Sc4C3 [I-43d], temperature: 900, bands: hse06, carriers: electrons, doping: 19 | strained cells' levels (r2SCAN, without spin-orbit coupling) | deformation potential Ξ of the conduction band: 3.7 eV